HSE06+D3(BJ) predicts that a 2D sheet of BiSb5Se6Te3 [Cm] (1-layer) has a VBM depth below vacuum of 5.79 eV.

DFT-LDA gives a Ca substitutional on Na (CaNa) in Fr2NaAlCl6 [Fm-3m] (1 in every 4 substituted) (remark: doubtful: it includes the strain energy of another functional's geometry) a ΔE_sub of 0.31 eV.

r2SCAN+D3(BJ) gives a 2D sheet of ordered Zr0.25Ti0.75Se2 [R-3m] (1-layer) a work function of 5.44 eV.

r2SCAN+D3(BJ) predicts that the neutral Sr vacancy (VSr) (6-fold site) in Sr4Te3 [R-3m] (supercell size: 28 atoms) (remark: doubtful: the moment doesn't fit the electron count, so bands are partly filled on this k-mesh) has a total spin magnetic moment of the cell of 1.786 μB and a maximum site-projected spin moment of 0.071 μB.

HSE06 hybrid DFT gives a neutral Pb vacancy (site 6 of 7) in Pb7SnSe3Te5 [P1] (32-atom cell, from the pure elements) (remark: doubtful: it includes the strain energy of another functional's geometry) a formation energy E_f of 1.67 eV.

r2SCAN meta-GGA gives a (0 1 0)-oriented surface of Hg3S2Se [Cc] (12.7 Å thick layer) a calculated bandgap of 0.63 eV.

DFT (PBEsol) predicts that a Ta substitutional on Zn (TaZn) in wurtz-stannite Cu2ZnSiS4 (1 in every 4 substituted) has a total spin magnetic moment of the cell of 1 μB and a maximum site-projected spin moment of 0.445 μB.

WC gives CdGeAs2 [P-4m2] a D(E) averaged from about 0.4 eV below to about 0.4 eV above E_F of 0.229 states/eV per atom.

r2SCAN meta-GGA predicts that the neutral Cs vacancy (VCs) (site 3 of 3) in Cs3RbCd2Pb2 [Pm] (32-atom host supercell, chemical potentials taken from the elemental phases) has a formation energy E_f of 1.09 eV.

HSE06 hybrid DFT predicts that a (1 1 0)-oriented surface of MnFe2Ni [P4mm] (3.4 Å thick layer) has a work function of 4.19 eV.

DFT (PBEsol) predicts that the (110) surface of Pt2ZnSi2 [C2/m] (4.1 Å film) has a surface energy per unit area of 1.51 J/m2.

DFT (PBEsol) gives the neutral Nb vacancy (VNb) (site 4 of 5) in Nb10Mo [C2/m] (supercell size: 33 atoms) a D(E) averaged from about 0.4 eV below to about 0.4 eV above E_F of 1.252 states/eV per atom.

LAK gives ordered Hf0.75Ti0.25Se2 [P-3m1] (remark: doubtful: it includes the strain energy of another functional's geometry) a ΔH_f of -1.39 eV per atom.

WC predicts that a (1 0 0)-oriented surface of ordered Ga0.5Al0.5N [Pna21] (8.2 Å thick layer) has a conduction band minimum below the vacuum level of 3.51 eV.

r2SCAN meta-GGA gives a (0 1 0)-oriented surface of SrZn2Sn2 [P21/m] (9.0 Å thick layer) a surface energy per unit area of 0.64 J/m2.

r2SCAN+rVV10 predicts that Tl2SnF2BrCl3 [C2] has a ΔH_f of -1.64 eV per atom.

AM05 gives MgCdHg3Te5 [Imm2] (remark: doubtful: the gap is so narrow that the bands may be inverted) a hole effective mass (harmonic mean over directions) of 0.066 m_e.

r2SCAN meta-GGA gives a Te substitutional on Se (TeSe) (site 4 of 4) in MgCd2SSe2 [Cm] (1 in every 12 substituted) a ΔE_sub of 0.73 eV.

MS-PBEl gives Pd4Cd3Ag2 [Immm] a calculated bandgap of 0.00 eV.

DFT-LDA predicts that CuTi2O5 [C2/c] has a calculated HOMO-LUMO energy gap ΔE_HL of 0.594 eV.

r2SCAN meta-GGA predicts that a Ni substitutional on Nb (NiNb) in D022 NbAl3 (1 in every 9 substituted) has a ΔE_sub of 1.89 eV.

DFT-LDA gives AuCu3-type UPb3 (remark: not the ground state) a net spin moment of 0.56 μB/atom.

GW (G0W0 from r2SCAN) gives the neutral Te vacancy (VTe) (next to 4 Hg) in ordered Cd0.25Hg0.75Te [P-4m2] (supercell size: 32 atoms) a calculated largest E_g near the Fermi energy of 0.809 eV and a calculated HOMO-LUMO energy gap ΔE_HL of 0.809 eV.

HSE06 hybrid DFT predicts that a (0 1 0)-oriented surface of Cs2AgNbS4 [Fddd] (17.6 Å thick layer) has a calculated bandgap of 2.62 eV.

BEEF-vdW predicts that an Al substitutional on Ge (AlGe) (site 2 of 2) in SnGe2SiSe8 [P2] (1 in every 8 substituted) (remark: doubtful: it includes the strain energy of another functional's geometry) has a ΔE_sub of -0.57 eV.

r2SCAN+SOC gives HfPd8Al2 [Immm] a D(E) averaged from about 0.4 eV below to about 0.4 eV above E_F of 0.321 states/eV per atom.

DFT (PBEsol) gives an Al substitutional on Ga (AlGa) in FeNiGa2 [P4/mmm] (1 in every 16 substituted) a ΔE_sub of -0.54 eV.

TM gives a neutral N vacancy (next to 3 Si) in GeSi5N8 [I-4] (28-atom cell) (remark: doubtful: the cell isn't fully relaxed) a total spin magnetic moment of the cell of 1 μB and a maximum site-projected spin moment of 0.194 μB.

r2SCAN+rVV10 gives the neutral Sr vacancy (VSr) in SrLa2HfO6 [R3] (40-atom host supercell, chemical potentials taken from the elemental phases) a formation energy E_f of 9.34 eV.

r2SCAN meta-GGA predicts that BaSrNb4O12 [P2/m] has a ΔH_f of -3.17 eV per atom.

HSE06 hybrid DFT predicts that Ti4VGe3 [I4/mcm] (remark: doubtful: it includes the strain energy of another functional's geometry) has a ΔH_f of -0.72 eV per atom.

r2SCAN meta-GGA gives AgAuCu4Ga2Te8 [Imm2] a D(E) averaged from about 0.4 eV below to about 0.4 eV above E_F of 0.453 states/eV per atom and a ΔH_mix relative to AuCu2GaTe4 (Amm2) and AgCu2GaTe4 (Amm2) of -0.310 meV per atom.